Computed values

Crystal; Space group; System; Functional; Surface energy [J/m²]; measured
Be4Co; I4/m; (110)-oriented surface, non-spin-polarized; DFT-r2SCAN; 2.03; -
Ba3Lu4O9; R32; (01-12) surface; DFT-r2SCAN; 0.95; -
zinc-blende ZnSe; F-43m; (110) surface; r²SCAN+rVV10; 0.56; surface energy 0.6 J/m² ((110) face, fracture energy, fracture experiments)
InZnAgSe3; I-42d; (106)-oriented surface; DFT-r2SCAN; 0.40; -
Ni2SmSb2; P4/nmm; (100)-oriented surface, non-spin-polarized; r²SCAN+rVV10; 1.04; -
wurtzite-stannite HgCu2SiS4; -; (120)-oriented surface; r²SCAN+rVV10; 0.41; -
ZrSn2Se4; Pbam; (110) surface; r²SCAN+rVV10; 0.19; -
Zn2BaO3; Pna21; (110)-oriented surface; DFT-r2SCAN; 0.72; -